Calculated properties

Hf6MnAsP [P-6] was studied in r²SCAN (remark: doubtful: it includes the strain energy of another functional's geometry), where its energy of mixing from Hf6MnAs2 and Hf6MnP2 in the P-62m structure equals -1.248 meV/atom.